bare rutile TiO2(110), surface O atom (bonded to 2 Ti, and to Si of the adsorbate; 0.1 Å above the adsorbate-free surface's top heavy atom) beside reacted SiMe3Cl (split into C3H9Si (on O) and Cl (on Ti)), coverage 0.87 per nm² by r²SCAN on r²SCAN+rVV10 geometries (remark: other products may be lower) => ground-state Bader charge of O -1.42 e, atoms-in-molecules (AIM) charge on O with the core vacancy present and its charge counted -0.87 e
Si(001)-2×1 surface without adsorbates, band of the C-Si stretch of SiH3 bonded to C (mixed with the skeletal bend at C bonded to four Si; one mode per cell) at the reacting site after the step SiH4(g) → SiH3* + H* (at the two atoms of one dimer (bare Si and bare C)), 2.4 nm² supercell by rev-vdW-DF2 (remark: another conformer than in r2SCAN+rVV10; the product may have lower forms) => average length of the stretching bonds 1.895 angstrom
gaseous As(OH)(OiPr)2⁺, doublet, cation of: hydroxydiisopropoxyarsine by ωB97X-D3(BJ) => lowest Hirshfeld spin population on one isopropoxo ligand 0.19, highest Hirshfeld spin population on one isopropoxo ligand 0.23
pristine Rh(111), Si atom (in SiH; bonded to H, and to 3 Rh of the surface) of reacted SiH2 (split into SiH (on Rh) and H (on Rh)), adsorbate coverage of 1.01 per nm² by PBEsol ΔSCF on r²SCAN+rVV10 geometries (remark: its lab check passed, but had no case like this; other products may be lower) => binding energy of the Si 2p3/2 photoemission line (zero at the Fermi level, calibrated using one measured line) 99.19 eV
gas-phase reaction LaCp2(NEtMe) → LaCp2 + NEtMe by a collision-limit estimate on ωB97M(2)//PBE0-D3(BJ) (remark: not checked against measurements) => maximum possible log10 k∞ at 200 °C, k∞ in s⁻¹ -17.0, maximum possible log10 k∞ at 300 °C, k∞ in s⁻¹ -10.5, maximum possible log10 k∞ at 400 °C, k∞ in s⁻¹ -5.9
HZO in Pc, No. 7, F_O-Ti_Hf pair, polar orthorhombic phase, Hf and Zr in alternate (001) planes, charge -1, spin 1, on the O site with 2 Hf and 1 Zr at a mean 2.11 Å, about C1 symmetry, nucleus: Ti with 6 O at 2.16 to 2.40 Å and 1 F at 2.19 Å, part of the defect and with the most spin by DD-PBE0 on HSE06 geometries (remark: not checked against measurements) => quadrupole coupling constant eQV_zz/h for titanium-47 -24.0 MHz
niobium disilicide in P6222, No. 180, interstitial Mo (Mo_i) diffusion by RPBE on r²SCAN geometries (remark: not checked against measurements) => migration barrier in all three dimensions 0.83 eV, highest saddle-point energy along the Mo diffusion path relative to bulk Mo 5.25 eV
F diffusion along the Σ13 (31-40)[0001] symmetric tilt grain boundary in hcp Ru by DFT (r2SCAN) (remark: this method missed its lab check) => E_m of the F–vacancy complex on Ru sites, ∥ [0001] 1.47 eV, E_m of the F–vacancy complex on Ru sites, ∥ [5-720] 1.66 eV, E_m(F_i) along [0001] 1.05 eV, E_m(F_i) along [5-720] 1.73 eV